{"formula": "Mo2Ag2Cu", "sg": "I4mm", "case": "at 4 GPa", "xc": "PET-OMat-S (machine-learned potential)", "remark": "without LO-TO splitting", "highest zone-center phonon [cm-1]": 223}
{"formula": "BaPtSn3", "sg": "I4mm", "case": "on the lattice of BaPtGe3", "xc": "r2SCAN meta-GGA", "resistivity at 300 K [μΩ cm]": 14.7}
{"formula": "thallium(I) tungstate", "sg": "I-42m", "xc": "DFT (PBEsol)", "hole mass (harmonic mean over directions) [m_e]": 0.890}
{"formula": "KAs4O6I", "sg": "P6/mmm", "xc": "DFT (PBEsol)", "elastic constant C33 [GPa]": 28.28, "elastic constant C44 [GPa]": 2.85, "Poisson's ratio (Hill average)": 0.309}
{"formula": "BaLa2ZnSe5", "sg": "I4/mcm", "xc": "PET-MAD-S 1.6 (machine-learned potential)", "volume [Å³/atom]": 27.4}
{"formula": "Ca2PbBr6", "sg": "C2/m", "case": "+1.2% biaxial strain in the (001) plane", "xc": "evGW0@PBEsol", "calculated band gap [eV]": 5.03}
{"formula": "Ba1 Mo2 O8 Sr1", "sg": "Pm", "case": "(100) biaxial strain, ε = +1.6%", "xc": "r²SCAN+SOC", "volume [Å³/atom]": 16.6}
{"formula": "Al1 Ga1 Sn1 Y1", "sg": "Pmmm", "xc": "r²SCAN+rVV10", "formation energy [eV/atom]": -0.48}